DFT results

Task: estimate the MEAM (force field) result for MnCo7 [P4/mmm] (+3% biaxial strain in the (001) plane, other dimensions held).
Answer: energy relative to the unstrained cell 22.87 meV/atom and mean in-plane stress, positive in tension 10.25 GPa